Calculated properties

Within HSE06 hybrid DFT, LiZnCdGaSe4 [I-4] ((110) plane strained biaxially by +0.75%) is found to have a theoretical minimum direct energy gap of 2.478 eV, a hole effective mass (harmonic mean over directions) of 0.431 mₑ, a total energy per atom referenced to zero strain of 0.712 meV per atom and a half-trace of the in-plane stress tensor (compression negative) of 0.611 GPa.